{"compound": "hexagonal MgZr6Bi2", "space_group": "No. 189", "method": "r2SCAN", "volume [Å³/atom]": 24}
{"compound": "orthorhombic CrNiRuRh", "space_group": "No. 47", "method": "r2SCAN", "volume [Å³/atom]": 13}